Computed values

[RPBE//rev-vdW-DF2] SiIOCH(CH2N(CH3)2)(CH3) adsorbed on Ni/Si-terminated NiSi(111) (remark: the same calculation in rev-vdW-DF2 missed its lab check): formation energy (against CH4(g), NH3(g), H2O(g), SiH4(g), HI(g) and H2(g)) = 4.46 eV
[rev-vdW-DF2] one germanium atom incorporated on the nickel sublattice of NiAl at 1.4 Å below the aluminum-terminated (100) face (remark: this method missed its lab check on pure metals; the clean slab may be magnetic; metastable, as the impurity lies over 1 eV lower away from the site): E_f(Ge_Ni) vs. solid Ge and FM bulk Ni = 2.24 eV
[r²SCAN+rVV10] Mo(110)-(2×1) with 0.5 ML of O in threefold hollow sites, surface O atom (bonded to 3 Mo, and to Mo of the adsorbate; 0.1 Å above the adsorbate-free surface's top heavy atom) beside reacted Mo(C6H6)2 (split into C6H6Mo (on Mo and O) and C6H6 (with no bond to the surface)), coverage 0.89 per nm² (remark: other products may be lower): shortest O–Mo bond = 2.06 angstrom, longest O–Mo bond length = 2.16 angstrom, interatomic distance of the O-Mo bond (substrate to adsorbate) = 2.10 angstrom
[optB88-vdW//r²SCAN+rVV10] bare Ru(0001), reaction HfI4 → HfI3* + I* at a full inhibitor layer of pyridine (bound by pyridine → pyridine*; 2.5 per nm²), less one molecule per cell,, 1.57 nm² cell (remark: not checked against measurements; other bonds change too; the inhibitors move aside, over an unknown barrier): transition-state energy relative to the separated reactants = -3.40 eV, activation energy from the adsorbed state = 0.23 eV, change in transition-state energy on inhibition, inhibited minus uninhibited, most favourable site on each surface = 1.24 eV, final-state energy with products adsorbed, relative to reactants at infinite separation = -3.52 eV
[G₀W₀@r²SCAN + r²SCAN+rVV10 relaxation energies] h-BN [P63/mmc], Ca on B's site (remark: the host's gap may be too narrow; not converged with the cell's size; not checked against measurements): (0/−) thermodynamic transition level above the valence band edge = 2.75 eV
[PBEsol on rescaled r²SCAN geometries] Mo2N [I41/amd, #141], freestanding (101) thin film (t = 0.75 nm), 12 atomic layers, both faces Mo-terminated and cut 0.94 Å above the next Mo/N layer, 300 K, current along [010] (remark: not checked against measurements): width-normalised Sharvin conductance GSh/W = 5.02 G₀/nm, ballistic conductance per unit cross-sectional area = 0.522 ×10¹⁵ S/m², Sharvin conductance per unit area relative to the bulk value = 0.547, fraction of bulk conductivity at the same constant scattering time = 0.387
[PBEsol on rescaled r²SCAN geometries] Au [Fm-3m, #225], freestanding [110]-oriented nanowire, 1.52 nm in diameter,, 30 atoms per repeat (remark: this method missed its lab check on elements' work functions): Φ = 5.24 eV
[r²SCAN] amorphous In-Ga-O with In:Ga = 2:1, In atom (bonded to 6 O; 3.55 Å from the defect) at an O vacancy (charge 0; the missing O was bonded to 2 In and 1 Ga; nearest metals In at 1.5 Å, In at 1.8 Å, Ga at 1.9 Å, Ga at 3.5 Å and In at 3.6 Å) (remark: not checked against measurements; a learned potential made the glass; with the core hole its sign may differ): initial-state In 1s core-level binding energy shift relative to the In average in the defect-free film = -0.40 eV, initial-state In 1s core-level binding energy shift relative to the same atom in the defect-free structure = -0.11 eV